First-principles data

Cu6NiPt in P4/mmm by r2SCAN → elastic shear modulus 57.2 GPa, Young's modulus E 156 GPa, transverse contraction ratio 0.36, mass per unit volume 11.1 g/cm3, hydrostatic bulk modulus 184 GPa, elastic anisotropy (universal index) 1.7
Cl2Te2Th in C2/m by r2SCAN+rVV10 → E_form -1.7 eV/atom